1. Hf0.5Zr0.5O2 (orthorhombic, (100) orientation) on SiO2 (amorphous), O atom (bonded to 1 Si at 1.64 Å, 1 Zr at 2.18 Å and 1 Hf at 2.35 Å; 3.9 Å from the defect's centre; 0.3 Å into the orthorhombic Hf0.5Zr0.5O2 from the interface) at an O vacancy with added 2 H (charge -2; 0.1 Å into the amorphous SiO2 from the interface) in a stack: PBEsol ΔSCF on HSE06 geometries (remark: atoms' shifts narrowly missed their lab check; one small model of the interface; the alloy is an ordered stand-in) change in the same atom's O 1s binding energy on introducing the defect -0.38 eV, O 1s chemical shift due to initial-state effects, relative to the same atom in the defect-free system -0.38 eV, contribution of final-state screening to the oxygen 1s XPS shift compared with the same atom without the defect 0.00 eV
2. OH- and NH-covered beta-phase Si3N4(0001) (6.0 and 6.0 per nm², respectively), N atom (in C11H24N3Zr; bonded to 2 C and Zr; N-C 1.45 Å, N-Zr 2.06 Å) of reacted ZrCp(NMe2)3 (turned into C11H24N3Zr (with H from the slab, on O)), coverage 0.67 per nm²: r²SCAN ΔSCF on r²SCAN+rVV10 geometries (remark: its lab check passed, but had no case like this; the surface is metastable, as it has a lower form; other products may be lower) N 1s core ionization energy (relative to the vacuum level of the surface with no adsorbate, calibrated using one experimental peak) 402.82 eV, N 1s relative binding energy (substrate line set to zero) 0.00 eV, N 1s initial-state shift vs. the substrate line -0.08 eV, final-state contribution to the N 1s core-level shift relative to the substrate peak 0.08 eV
3. amorphous InGaZnO4, O atom (bonded to 1 In, 1 Ga and 2 Zn; 3.64 Å from the defect) at an O vacancy with one H 2.3 Å away (charge +1; as H on metal; the missing O was bonded to 1 In, 1 Ga and 2 Zn; the metals nearest to the vacant site are Ga at 2.0 Å, Zn at 2.2 Å, Zn at 2.4 Å, In at 3.0 Å and Ga at 3.1 Å): DFT-r2SCAN (remark: such values missed their lab check; a learned potential made the glass) ¹⁷O NMR quadrupolar coupling parameter C_Q 3.13 MHz, quadrupolar asymmetry 0.11
4. CoCp2 adsorbed on hydroxylated bixbyite Y2O3(111), with 3.1 bridging OH per nm², coverage 0.52 per nm², intact: RPBE-D3//r²SCAN+rVV10 (remark: not checked against measurements) E_ads (negative for stable adsorption) -0.83 eV